the conversion of adsorbed BH₃ to adsorbed BH₂ plus adsorbed hydrogen on Ru(0001) covered beforehand by 1.3 hfac per nm² (1.59 nm² cell, hfac: hexafluoroacetylacetonate) was studied in harmonic transition-state theory on r2SCAN+rVV10//rev-vdW-DF2 (remark: the same calculation in rev-vdW-DF2 missed its lab check on clean surfaces' barriers), where its log10(k1/s⁻¹), forward step, T = 200 °C equals 11.2, its log10(k1/s⁻¹), forward step, T = 300 °C equals 11.6, its log10(k1/s⁻¹), forward step, T = 400 °C equals 11.9 and its log10(k_rev/s⁻¹) at 300 °C, per site at unit coverages equals 11.5.